Simulation summary

Task: estimate the BEEF-vdW on rescaled rev-vdW-DF2 geometries result for outward diffusion of F at the Mo(110) surface (1.8 F atoms/nm², from its most stable site 2.15 to 4.3 Å deep to that on the surface) (remark: not checked against measurements).
Answer: overall barrier (without zero-point energy) 0.82 eV

Task: estimate the rev-vdW-DF2//r²SCAN+rVV10 result for the etch step (*O)2Si(OH)2 + HF(g) + NH3(g) → (*O)SiF(OH)2 + *OH + NH3(g) (HF breaking the Si-O back bond, with NH3 as the proton's relay) on hydroxylated α-quartz SiO2(0001) with 9.7 geminal silanols per nm² (1.44 nm² cell) (remark: r2SCAN+rVV10 missed its lab check on barriers; a better way to the gas may need less; a lower path may exist).
Answer: overall barrier (largest rise from any state to a later one, desorption included) 1.79 eV

Q: What does HSE06-D3(BJ)//r²SCAN+rVV10 with a ωB97M-V cluster correction give for the etch step (*Si)2SiCl2 → the surface without it + SiCl2(g) (SiCl2 leaving; once the site has reacted with 1 HCl) on Si(100)-(2×1), with one H on each dimer atom (1.18 nm² cell) (remark: r2SCAN+rVV10 missed its lab check on barriers; a spin crossing wasn't calculated; the saddle may be that of another motion)?
A: The overall barrier (largest rise from any state to a later one, desorption included) is 3.55 eV.

Q: What does BEEF-vdW on rescaled rev-vdW-DF2 geometries give for hydrogen outdiffusion at the rhodium (111) surface (the most weakly bound atom of an adsorbed layer of 14.2 H atoms/nm² (8 per cell), with the others left on the surface, from its most stable site up to 2.15 Å deep to that on the surface) (remark: not checked against measurements)?
A: The overall barrier (without zero-point energy) is 0.15 eV.

Q: What does RPBE on rescaled rev-vdW-DF2 geometries give for diffusion of subsurface O toward the Si-terminated C54-TiSi2(111) surface (axes a < b < c, the most weakly bound atom of an adsorbed layer of 10.3 O atoms/nm² (7 per cell), with the others left on the surface, from its most stable site up to 2.15 Å deep to that on the surface) (remark: not checked against measurements; the clean surface is partly reconstructed; metastable, as a structure with another adatom moved lies lower)?
A: The overall barrier (without zero-point energy) is 2.16 eV.

Q: What does BEEF-vdW on rescaled rev-vdW-DF2 geometries give for oxygen outdiffusion at the ruthenium (0001) surface (1.7 O atoms/nm², from its most stable site up to 2.15 Å deep to that on the surface)?
A: The overall barrier (without zero-point energy) is 0.38 eV.

Task: estimate the rev-vdW-DF2//r²SCAN+rVV10 result for the etch step *IrCl2 + *Cl → IrCl3(g) (the Ir is an adatom, and takes Cl from the terrace) on Ir(111) whose terrace holds 5.9 Cl atoms per nm² (1.02 nm² cell) (remark: not checked against measurements; the open-shell product is less sure).
Answer: overall barrier (largest rise from any state to a later one, desorption included) 4.28 eV

Task: estimate the ωB97M-V//r²SCAN+rVV10 result for the etch step *HfF2 + *O + HF(g) + HF(g) → *HfF2-F + *O-H + HF(g) (HF splitting its H-F bond over HfF2 and O, with a second HF as the proton's relay) on fluorinated monoclinic HfO2(001), with 7.6 bridging F per nm² (1.06 nm² cell) (remark: not checked against measurements; no saddle was found; the barrier from the intact adsorbed state is unknown; the surface is metastable, as it has a lower form).
Answer: overall barrier (largest rise from any state to a later one, desorption included) 0.56 eV

Q: What does rev-vdW-DF2 give for outward diffusion of Cl at the Al-terminated RuAl(100) surface (1.4 Cl atoms/nm², from its most stable site 2.15 to 4.3 Å deep to that up to 2.15 Å deep) (remark: not checked against measurements; the saddle leads to a state with a displaced host atom)?
A: The overall barrier (without zero-point energy) is 0.71 eV, the zero-point correction to the barrier is -0.02 eV and the rate prefactor (300 °C) is 7.6e+12 s⁻¹.

Q: What does rev-vdW-DF2//r²SCAN+rVV10 give for the etch step *WF + *F → WF2(g) (the W is an adatom, and takes F from the terrace) on W(110) with 3.5 F per nm² on its terrace (1.13 nm² cell) (remark: not checked against measurements; its electronic state is in doubt)?
A: The overall barrier (largest rise from any state to a later one, desorption included) is 6.28 eV.

Q: What does BEEF-vdW on rescaled rev-vdW-DF2 geometries give for inward transport of atomic fluorine at the CoSi2 (111) facet terminated by silicon (the most weakly bound atom of an adsorbed layer of 4.0 F atoms/nm² (2 per cell), with the others left on the surface, from its most stable site up to 2.58 Å deep to that 2.58 to 5.16 Å deep) (remark: not checked against measurements; the thin clean slab is slightly more stable with its upper planes slid; metastable, as a structure with a displaced host atom lies lower; a whole plane shifted sideways, so it may depend on the slab's size; a lower minimum on the outer side makes the barrier from there higher; the saddle leads to a state with a displaced host atom)?
A: The overall barrier (without zero-point energy) is 0.59 eV.